{"compound": "gallium dangling bond back-bonded to three N atoms with an Cl atom added, near the interface of Si3N4 on the polar faces of Al0.25Ga0.75N", "system": "in the Al0.25Ga0.75N layer, 0.6 Å from its metal-polar (0001) boundary with Si3N4 (interface 1)", "method": "TASK", "remark": "one site in one model; shallow levels aren't counted; a lower structure may be missing; the passivant also bonds to other atoms; the carrier is trapped on other atoms nearby", "preferred charge state in the p-type limit (Fermi level at the Al0.25Ga0.75N VBM) [e]": 1, "equilibrium charge state with EF at the conduction band edge of Al0.25Ga0.75N [e]": 0.00}